DFT results

RPBE-D3//r2SCAN+rVV10 run on acetylacetone (enol) adsorbed on GaN(10-10), with one OH on each top Ga and one H on each top N, coverage 1.01 per nm², intact (remark: not checked against measurements) finished: adsorption energy, negative when adsorption is favourable = -0.63 eV